| Formula | Space group | Theory | Remark | Energy of mixing from Sn2HgSeTe2 and Sn2CdSeTe2 in the Imm2 structure [meV/atom] |
|---|---|---|---|---|
| ordered Sn2Cd0.5Hg0.5SeTe2 | C2, No. 5 | HSE06 | doubtful: it includes the strain energy of another functional's geometry | 3.732 |